Simulation summary

With GGA-PBEsol, we obtain for a neutral missing Zr atom (V_Zr) in yttrium scandium zirconium antimonide YSc₂ZrSb₂ (I4mm) (30-atom cell, chemical potentials of the pure elements) an energy of formation of 1.97 eV. With PET-OMat-S (machine-learned potential), we obtain for a neutral missing Rh atom (Va_Rh) (next to 2 Ga, 8 Rh and 2 V) in V-Rh-Ga compound VRh₆Ga (P4/mmm) (32-atom cell, chemical potentials of the pure elements) an energy of formation of 1.87 eV. With r²SCAN, we obtain for a neutral Rh-on-Sn antisite defect (Rh_Sn) (4-fold site) in Sr-Rh-Sn compound SrRh₂Sn₂ (P4/nmm) (30-atom cell, chemical potentials of the pure elements) an energy of formation of 1.30 eV. With GAM, we obtain for a neutral Te-on-S antisite defect (Te_S) (site 3 of 3) in Mo₃ReS₆Te₂ (Pmm2) (24-atom cell, chemical potentials of the pure elements) (remark: doubtful: it includes the strain energy of another functional's geometry) an energy of formation of 0.94 eV. With GGA-PBEsol, we obtain for neutral interstitial H (Hᵢ) in ordered Ba₀.₅Sr₀.₅Al₂O₄ (Imm2) (28-atom cell, chemical potentials of the pure elements) an energy of formation of 2.53 eV. With r²SCAN, we obtain for a neutral Pt vacancy in RuPt4 (I4/m) (30-atom cell, Pt-rich) an energy of formation of 0.99 eV. Calculations on the neutral W self-interstitial (Wᵢ) in manganese tungsten oxide MnWO₄ (Cmcm) (36-atom cell, chemical potentials of the pure elements) with GGA-PBEsol (remark: not the ground state) yield an energy of formation of 4.59 eV. Calculations on neutral interstitial N (Nᵢ) in Au-Cu-Sn compound Au₅Cu₃Sn₈ (P3m1) (48-atom cell, chemical potentials of the pure elements) with GGA-PBEsol yield an energy of formation of 2.11 eV. Calculations on a neutral O vacancy in MgZnO2 (I-42d) (under +0.75% of biaxial strain in the (001) plane, 32-atom cell, from the pure elements) with MACE-MPA-0 (machine-learned potential) yield an energy of formation of 5.26 eV. With r²SCAN, we obtain for a neutral missing Zn atom (V_Zn) in La-Ir-Zn compound LaIrZn (Pnma) (24-atom cell, chemical potentials of the pure elements) an energy of formation of 1.40 eV. With PET-OMat-S (machine-learned potential), we obtain for a neutral Nb vacancy (site 2 of 2) in Nb6O (C2/m) (28-atom cell, Nb-rich) an energy of formation of 2.49 eV. Calculations on neutral interstitial H (Hᵢ) in calcium platinum nickel germanide Ca₂Pt₄NiGe₃ (P-4m2) (30-atom cell, chemical potentials of the pure elements) with r2SCAN+SOC (remark: doubtful: it includes the strain energy of another functional's geometry) yield an energy of formation of -0.04 eV.